When an In dopant on a Tl site (In$_\text{Tl}$) in PdAgTl$_{2}$Cl$_{6}$ (No. 87) (1 in 6) is calculated with DFT (r2SCAN), the density of states N(E) averaged over approximately E$_{F}$ ± 0.4 eV is 0.228 states/eV per atom.

We ran hybrid DFT (HSE06) on the neutral N vacancy (V$_\text{N}$) (next to 1 In, 4 Sc and 1 Y) in Y$_{2}$Sc$_{5}$InN$_{8}$ (No. 123) (32-atom cell) and found that its theoretical maximum gap around the Fermi energy is 0.553 eV and its theoretical gap between the highest occupied and lowest unoccupied levels is 0.000 eV.

We ran DFT (LDA) on a neutral Ga antisite on the P site (Ga$_\text{P}$) (site 2 of 2) in GaAl$_{6}$P$_{4}$As$_{3}$ (No. 44) (28-atom cell) (remark: doubtful) and found that its total spin magnetic moment of the cell is 0.164 Bohr magnetons and its maximum local spin moment is 0.052 Bohr magnetons.

When HfTi$_{3}$P$_{5}$ (No. 8) is calculated with PET-MAD-S 1.6 (machine-learned potential), the isotropic shear modulus μ (Hill approximation) is 80.80 GPa, the E$_{Hill}$ is 192.7 GPa, the frequency of the highest optical mode at Γ in the computed cell is 412.6 cm⁻¹, the energy relative to the composition-weighted average of Ti$_{4}$P$_{5}$ and Hf$_{4}$P$_{5}$ in their I4/m forms is 7.249 meV/atom, the Poisson's ratio (Voigt–Reuss–Hill average) is 0.192 and the aggregate compressional wave velocity V$_{P}$ is 6.457 km s⁻¹.

When Sc$_{2}$RuSn (No. 123) is calculated with SCAN+rVV10 (remark: doubtful), the density of states N(E) averaged over approximately E$_{F}$ ± 0.2 eV is 0.300 states/eV per atom.

We ran DFT (PBEsol) on the V$_{4}$W$_{3}$Mn (110) surface (No. 123) (6.4 Å film) and found that its surface energy is 3.3 J m-2.

We ran hybrid DFT (HSE06) on the neutral In vacancy (V$_\text{In}$) in Mg$_{7}$Au$_{2}$In (No. 139) (50-atom cell) and found that its density of states N(E) averaged over approximately E$_{F}$ ± 0.4 eV is 0.338 states/eV per atom.

When Cr substituting for Pt (next to 6 Se) in Pt4S4Se3Te (P3m1) (1 in 12) is calculated with rVV10, the a-axis lattice constant is 3.751 angstrom, the unit cell dimension c is 20.47 angstrom, the avg. dopant–NN distance (6 neighbors) is 2.542 angstrom and the relative variation of the volume per atom is -1.237 %.

When the MgBe$_{2}$P$_{2}$ (11$\bar{2}$0) surface (No. 164) (9.1 Å film) is calculated with DFT (r2SCAN), the theoretical band gap E$_{g}$ is 1.2 eV.

We ran rVV10 on Ca2HfThBr12 (Pmm2) and found that its m$_{e}$* is 1.15 m_e.

When the RuSbAs (010) surface (No. 14) (12.8 Å film) is calculated with DFT (r2SCAN), the VBM depth below vacuum is 5.0 eV.

We ran MVS on Ta$_{2}$Nb$_{2}$SeS$_{11}$ (No. 6) and found that its photon energy at which the absorption coefficient reaches 10 μm⁻¹ is 1.488 eV, its optical reflectivity at a wavelength of 589 nm is 39.94 %, its index of refraction at 589 nm is 4.219, its k (589 nm) is 0.927, its index of refraction at 193 nm is 1.838 and its k (193 nm) is 2.267.

When a Zn dopant on an Al site (Zn$_\text{Al}$) in In$_{2}$Al$_{2}$P$_{3}$As (No. 42) (1 in 8) is calculated with DFT (PBEsol), the theoretical maximum gap around the Fermi energy is 1.230 eV and the theoretical gap between the highest occupied and lowest unoccupied levels is 0.000 eV.

We ran hybrid DFT (HSE06) on the Ga-III (110) surface (18.0 Å film) and found that its electron work function is 4.3 eV. Experiment gives Ga (Cmce) a work function of 4.36 eV.

When the (001) surface of Pd5S2 (C2/c) (13.4 Å film) is calculated with DFT (r2SCAN), the theoretical band gap E$_{g}$ is 0.0 eV.

When tetragonal CeAu4Zn2(1 0 0) surface (I4/mmm) (10.4 Å thick film) is calculated with MACE-MPA-0 (machine-learned potential), the surface energy is 1.0 J m-2.

We ran SevenNet-l3i5 (machine-learned potential) on Hf4NbN5 (I4/m) and found that its average volume per atom is 12 Å³/atom.

We ran DFT (LDA) on a (10$\bar{1}$0) thin film of Ti$_{3}$In (about 10 Å thick) (remark: doubtful: the cells may differ in a second way, such as a distortion that only some of them made, so their differences needn't come from the stated change) and found that its density of states N(E) averaged over approximately E$_{F}$ ± 0.2 eV is 1.456 states/eV per atom.

When the (010) surface of Ga2AlP3 (Cc) (17.3 Å film) is calculated with hybrid DFT (HSE06), the mean nearest-neighbour distance is 2.352 angstrom, the distance between the top and bottom atomic planes of the slab is 15.86 angstrom and the minimum distance between any two atoms is 2.319 angstrom.

We ran rSCAN on a neutral Se antisite on the Sn site (Se$_\text{Sn}$) (next to 5 S and 1 Se) in a sheet of Sn$_{3}$S$_{4}$Se$_{2}$ (27-atom cell, from the pure elements) (remark: doubtful: it includes the strain energy of another functional's geometry) and found that its formation energy is 2.5 eV.

We ran PET-OMAD-S (machine-learned potential) on Zr$_{5}$TiSi$_{4}$ (No. 83) and found that its transverse sound velocity v$_{t}$ of the polycrystalline aggregate is 3.505 km s⁻¹ and its θ$_{D}$ from the mean sound velocity is 444.5 K.

We ran hybrid DFT (HSE06) on a neutral Ga vacancy in PbGaBO4 (Pnma) (28-atom cell, from the pure elements) (remark: doubtful: it includes the strain energy of another functional's geometry) and found that its formation energy is 10.8 eV.

When the CsKCd$_{2}$P$_{2}$ (11$\bar{2}$0) surface (No. 164) (6.6 Å film) is calculated with DFT (PBEsol), the E$_{vac}$ − E$_{CBM}$ is 3.2 eV.

We ran DFT (r2SCAN) on Hf substituting for Pt in VPt3 (Pm-3m) (1 in 24) and found that its a-axis lattice constant is 3.917 angstrom, its avg. dopant–NN distance (12 neighbors) is 2.793 angstrom and its relative variation of the volume per atom is 1.408 %.